MoF5 adsorbed on Mo(111)
functional: rev-vdW-DF2
remark: this method missed its lab check on binding energies; some starts fell apart, so it may be short-lived
harmonic Gibbs free energy of adsorption at 10 Pa and 200 °C: -3.45 eV
harmonic Gibbs free energy of adsorption at 10 Pa and 300 °C: -3.15 eV
harmonic Gibbs free energy of adsorption at 10 Pa and 400 °C: -2.85 eV